HSE06 predicts that ZnIn$_4$As$_4$S [R3m] (on the lattice of ZnGa4As4S) has a calculated direct band gap of 1.051 eV. DD-RSH-CAM gives C$_6$H$_9$BrN$_2$Se$_2$ [C2/c] a calculated direct band gap of 5.031 eV. HLE16 gives As$_2$Sb$_2$Se$_3$Te$_3$ [P2/m] a calculated direct band gap of 0.521 eV. HSE06+D3 predicts that scandium oxyfluoride (ScOF) [Pmmn] has a calculated direct band gap of 6.575 eV.